Simulation summary

Formula, Space group, System, Theory, Remark, Result
α-quartz silicon(IV) oxide, "P3221, trigonal", "C–N complex (C_{Si}–N_{O}), charge -1, atom: Si with 1 N at 1.63 Å and 3 O at 1.65 to 1.66 Å, 1.6 Å from the defect", r2SCAN, -, Si Bader charge q (ground state) 3.18 e; change in Si Bader charge relative to the perfect crystal -0.05 e
amorphous In-Zn mixed oxide with a molar In-to-Zn ratio of 1:1, -, "O atom (bonded to 4 In; 3.50 Å from the defect) at an O vacancy (charge +2; the missing O was bonded to 4 In; nearest metals In at 1.8 Å, In at 2.3 Å, In at 2.7 Å, In at 2.7 Å and In at 3.4 Å)", HSE06 on r2SCAN geometries, such values missed their lab check; a learned potential made the glass; the structure isn't a minimum in HSE06; includes a lasting rearrangement of the glass, electric quadrupole coupling constant C_Q of the O-17 nucleus -2.54 MHz